Calculated properties

compound, symmetry, method, result
ScIn2AlN4, "I-4, No. 82", MACE-MPA-0 (machine-learned potential), arithmetic mean of the Voigt and Reuss shear moduli 52.55 GPa; Hill-averaged Young's modulus 138.4 GPa; elastic constant C11 169.7 GPa; elastic constant C12 106.4 GPa; elastic constant C13 102.9 GPa; elastic constant C33 170.5 GPa
BaMgPt2In, "I-4m2, No. 119", PET-MAD-S 1.6 (machine-learned potential), arithmetic mean of the Voigt and Reuss shear moduli 27.82 GPa; Hill-averaged Young's modulus 74.21 GPa; elastic constant C11 105.4 GPa; elastic constant C12 47.90 GPa; elastic constant C13 63.08 GPa; elastic constant C33 115.6 GPa
Cd2HgZnS4, "Amm2, No. 38", PET-OMAD-S (machine-learned potential), arithmetic mean of the Voigt and Reuss shear moduli 20.00 GPa; Hill-averaged Young's modulus 54.18 GPa; Hill-averaged Poisson ratio 0.355; v_L (polycrystal) 4.022 km s⁻¹; transverse wave speed c_T in a polycrystalline solid 1.908 km s⁻¹; Debye temperature from elastic constants 223.5 K
Ti3ZnC, "Pm-3m, No. 221", PET-OMat-S (machine-learned potential), arithmetic mean of the Voigt and Reuss shear moduli 104.8 GPa; Hill-averaged Young's modulus 253.0 GPa; elastic constant C11 322.3 GPa; elastic constant C12 55.02 GPa; elastic constant C44 88.99 GPa; Hill-averaged Poisson ratio 0.207
Sr2Mg2SiGe, "Pmc21, No. 26", optPBE-vdW, arithmetic mean of the Voigt and Reuss shear moduli 32.14 GPa; Hill-averaged Young's modulus 77.01 GPa; highest phonon frequency at q = 0 for the cell used in the calculation 258.9 cm^-1; Hill-averaged Poisson ratio 0.198; v_L (polycrystal) 4.950 km s⁻¹; transverse wave speed c_T in a polycrystalline solid 3.037 km s⁻¹
Ba4Zr3O10, I4/mmm, GGA-PBEsol, arithmetic mean of the Voigt and Reuss shear moduli 75.87 GPa; Hill-averaged Young's modulus 192.6 GPa; elastic constant C11 280.3 GPa; elastic constant C12 70.00 GPa; elastic constant C13 75.55 GPa
MgScPt2Ga2, "P-3m1, No. 164", PET-MAD-S 1.6 (machine-learned potential), arithmetic mean of the Voigt and Reuss shear moduli 44.79 GPa; Hill-averaged Young's modulus 118.6 GPa; elastic constant C11 223.4 GPa; elastic constant C12 124.4 GPa; elastic constant C13 60.41 GPa; elastic constant C33 134.7 GPa
Bi4As2TeSe3, "Cm, No. 8", MACE-MPA-0 (machine-learned potential), arithmetic mean of the Voigt and Reuss shear moduli 12.80 GPa; Hill-averaged Young's modulus 32.63 GPa; Hill-averaged Poisson ratio 0.274; v_L (polycrystal) 2.353 km s⁻¹; transverse wave speed c_T in a polycrystalline solid 1.312 km s⁻¹; Debye temperature from elastic constants 139.8 K
ZrNbMo4, "P-3m1, No. 164", PET-OMat-S (machine-learned potential), arithmetic mean of the Voigt and Reuss shear moduli 62.29 GPa; Hill-averaged Young's modulus 169.1 GPa; elastic constant C11 282.4 GPa; elastic constant C12 155.8 GPa; elastic constant C13 167.9 GPa; elastic constant C33 233.2 GPa
Na2Au2Ba2TeSe3, "P1, No. 1", GGA-PBEsol, arithmetic mean of the Voigt and Reuss shear moduli 10.58 GPa; Hill-averaged Young's modulus 28.30 GPa; highest phonon frequency at q = 0 for the cell used in the calculation 234.8 cm^-1; mixing energy relative to NaAuBaSe2 and NaAuBaTe2 in the P2/c structure 4.993 meV per atom; Hill-averaged Poisson ratio 0.338; v_L (polycrystal) 2.705 km s⁻¹
TiMoNi2Zn2, "P-3m1, No. 164", SevenNet-0 (machine-learned potential), arithmetic mean of the Voigt and Reuss shear moduli 37.89 GPa; Hill-averaged Young's modulus 105.7 GPa; elastic constant C11 234.2 GPa; elastic constant C12 138.7 GPa; elastic constant C13 120.1 GPa; elastic constant C33 286.9 GPa
In2SrF4, "I4/mmm, No. 139", r2SCAN+rVV10, arithmetic mean of the Voigt and Reuss shear moduli 21.63 GPa; Hill-averaged Young's modulus 53.88 GPa; elastic constant C11 66.97 GPa; elastic constant C12 36.09 GPa; elastic constant C13 19.87 GPa